First-principles data

At the HSE06 level, N in an interstitial position (N_i) in monoclinic indium gallium zinc oxide [P2/m] (Ga and Zn ordered in rows, charge +2, spin 1/2, about Cs symmetry, nucleus: In with 6 O at 2.11 to 2.23 Å, 4.46 Å from the atom with the most spin, mean of 2 alike) (remark: the isotropic part lacks core polarization) shows an isotropic part of the ¹¹⁵In hyperfine interaction of 4.05 MHz and a ¹¹⁵In dipolar hyperfine coupling T (A∥ = A_iso + 2T) of 0.50 MHz.
According to PBEsol on HSE06 geometries, Zn incorporated on the In sublattice (Zn_In) in c-diindium trioxide (charge 0, spin 1/2, on the In site with 6 O at a mean 2.19 Å, about C2 symmetry, nucleus: In with 6 O at 2.12 to 2.24 Å, 4.93 Å from the atom with the most spin, mean of 2 alike) (remark: a lower, rearranged state exists; the isotropic part lacks core polarization) has an isotropic part of the ¹¹⁵In hyperfine interaction of -13.7 MHz and a ¹¹⁵In dipolar hyperfine coupling T (A∥ = A_iso + 2T) of 0.73 MHz.
According to DD-PBE0 on HSE06 geometries, a phosphorus–indium divacancy (V_P–V_In) in indium monophosphide (charge -1, spin 1/2, about C3v symmetry, nucleus: In with 4 P at 2.55 to 2.58 Å, 4.06 Å from the atom with the most spin, mean of 3 alike) (remark: this charge is never the stable one; the isotropic part lacks core polarization) has an isotropic part of the ¹¹⁵In hyperfine interaction of 52.5 MHz and a ¹¹⁵In dipolar hyperfine coupling T (A∥ = A_iso + 2T) of 3.57 MHz.